{"formula": "hydroxylated low-quartz SiO₂(0001) with 9.7 geminal Si-OH per nm²", "case": "etch step (*O)2Si(OH)2 + HCl(g) + H2O(g) → (*O)2SiCl(OH) + H2O(g) + H2O(g) (HCl replacing OH, with H2O as the proton's relay), 1.44 nm² surface cell", "xc": "r²SCAN+rVV10", "remark": "the saddle covers only a later part of the step", "zero-point correction to the activation barrier from the adsorbed state [eV]": 0.02, "ZPE correction to the transition-state energy (vs. separated reactants) [eV]": 0.24}